DFT results

Task: estimate the r2SCAN+D3(BJ) result for a neutral S monovacancy (VS) (site 5 of 6) in Ta3WS6Te2 (No. 1) (24 atoms per supercell).
Answer: density of states within about 0.4 eV of the Fermi energy 0.496 states/eV per atom

Task: estimate the EAM (force field) result for the Co-Ni-Cu compound CoNi5Cu10 (No. 65).
Answer: incompressibility 129 GPa

Q: What does r2SCAN+rVV10 give for mercury zinc selenide (HgZn2Se3) (No. 9)?
A: The conduction-band effective mass is 0.07 m_e.

Q: What does HSEsol give for a neutral native Ge interstitial (Ge_i) in Sc7Ge2Te2 (No. 44) (33 atoms per supercell)?
A: The density of states within about 0.4 eV of the Fermi energy is 0.586 states/eV per atom.

Q: What does HSE06 give for the (110) InBN2 surface (No. 122) (film 6.3 angstroms in thickness)?
A: The electron affinity χ is 3.70 eV.

Q: What does HISS give for a (100) film of TaGa2Al (about 11 Å thick ({110} on the underlying tetragonal axes))?
A: The density of states within about 0.2 eV of the Fermi energy is 0.266 states/eV per atom.

Task: estimate the PBEsol result for the (10-10) surface plane of W-Cr compound WCr2 (No. 194) (film 4.1 angstroms in thickness).
Answer: density of states within about 0.2 eV of the Fermi energy 1.403 states/eV per atom

Task: estimate the HSE06 result for a free-standing 2D crystal of ordered GeSe0.75Te0.25 (No. 11) (1-layer).
Answer: VBM depth below vacuum 4.74 eV

Task: estimate the r²SCAN result for the Ba-Sr-Pd-Au compound Ba7SrPd2Au6 (No. 42).
Answer: volume 32.4 Å³ per atom

Task: estimate the r2SCAN+D3(BJ) result for beryllium sulfide (BeS) (No. 164).
Answer: reciprocal of the direction-averaged inverse hole effective mass 0.806 m_e, arithmetic mean of the Voigt and Reuss shear moduli 25.20 GPa, VRH Young's modulus 63.55 GPa, C11 174.4 GPa, C12 49.70 GPa and C13 6.21 GPa

Q: What does TM give for Ta substituting for Ti in SnB2TiO6 (R-3) (1 in 4) (remark: doubtful: the cells may differ in a second way, such as a distortion that only some of them made, so their differences needn't come from the stated change)?
A: The calculated widest band gap in the vicinity of the Fermi level is 2.374 eV.

Task: estimate the PBEsol+DMFT result for magnesium copper oxide (MgCuO2) (No. 67).
Answer: largest long-lived d-shell local moment in the paramagnetic state 0.869 Bohr magnetons and largest instantaneous d-shell magnetic moment 0.939 Bohr magnetons